{"compound": "InAlN2", "space_group": "Pmc21", "method": "r²SCAN+rVV10", "average volume per atom [Å³ per atom]": 12.7}